First-principles data

iridium (111) surface, bare before adsorption, with 7.9 × 10¹⁴ Br atoms/cm² adsorbed, 0.76 nm² slab cell by r2SCAN+rVV10 (remark: from a provisional projection) => back-bond strength as mean ICOHP before modification, Ir–Ir bonds that stay intact at surface Ir bonding to 1 added Br -1.53 eV, mean ICOHP of the intact Ir–Ir back bonds after modification, for surface Ir bonded to 1 added Br -1.46 eV